Computed values

DFT (r2SCAN) run on monoclinic Al7BN8 (space group Cm) finished: modulus of elasticity in shear = 139 GPa, tensile modulus = 344 GPa, Poisson's ratio ν = 0.24, D_calc = 3.30 g cm⁻³, hydrostatic bulk modulus = 221 GPa, A^U = 0.05
DFT (r2SCAN) run on rhombohedral GaLaO3 (space group R-3c) finished: number of 4p electrons per gallium atom in filled states = 0.7, centroid of the occupied Ga 4p PDOS (E_VBM = 0) = -3.48 eV, number of 2p electrons per oxygen atom in filled states = 4.9, centroid of the occupied O 2p PDOS (E_VBM = 0) = -1.80 eV
DFT (r2SCAN) run on tetragonal AmMo2NaO8 (space group I-4) finished: theoretical minimum direct energy gap = 0.83 eV, theoretical band-gap energy (incl. SOC) = 0.43 eV
r2SCAN+U+rVV10 run on TlNiInBr6 (space group P312) finished: density-of-states mass of conduction electrons = 5.8 mₑ, N_C (300 K) = 3.5e+20 cm⁻³, CB1–CB2 separation within the CBM spin channel = 0.00 eV, m_h* = 0.97 mₑ, m_h* (DOS) = 1.5 mₑ, effective DOS N_v (T = 300 K) = 4.7e+19 cm⁻³